{"compound": "amorphous InGaZnO4 (cooled at 3 K/ps)", "system": "O atom (bonded to 2 In and 2 Zn; to 2 In and 1 Zn without the defect; 2.98 Å from the defect) at an O vacancy holding one H (charge -1; as H on metal; the missing O was bonded to 1 In, 1 Ga and 2 Zn; nearest metals Ga at 1.2 Å, Ga at 1.7 Å, Ga at 2.8 Å, Zn at 3.0 Å and In at 3.3 Å)", "method": "r2SCAN meta-GGA", "remark": "such values missed their lab check; a learned potential made the glass; it may ionize in a larger cell; metals trap two of the electrons, and in HSE06 such forms are almost never as stable as charge +1", "NQCC C_Q for ¹⁷O [MHz]": 2.74, "quadrupolar asymmetry": 0.57}